skutterudite Rh$_{2}$Ge$_{3}$Se$_{3}$
functional: r2SCAN+rVV10
E$_{f}$: -0.56 eV atom⁻¹

LiAu$_{4}$ in I4/m, #87
functional: r²SCAN
E$_{f}$: -0.28 eV atom⁻¹

Ti$_{3}$Mo$_{2}$Ga$_{3}$H in C2/m, #12
functional: r²SCAN
E$_{f}$: -0.34 eV atom⁻¹

LuReC2 in P63/mmc
functional: r²SCAN
E$_{f}$: -0.31 eV atom⁻¹

Na$_{2}$O$_{2}$ in P4/mbm, #127
functional: r2SCAN+rVV10
E$_{f}$: -1.17 eV atom⁻¹
experimental value: Na2O2 (P-62m): formation enthalpy = -510.9 kJ/mol, or -1.324 eV/atom (298 K)

MgZrIr$_{2}$ in Fm$\bar{3}$m, #225
functional: LDA
E$_{f}$: -0.74 eV atom⁻¹

MgZr$_{2}$CF$_{4}$ in P$\bar{3}$m1, #164
functional: PBEsol
E$_{f}$: -2.71 eV atom⁻¹

SrMg$_{2}$N$_{2}$ in P6$_{3}$/mmc, #194
functional: r2SCAN+rVV10
E$_{f}$: -0.91 eV atom⁻¹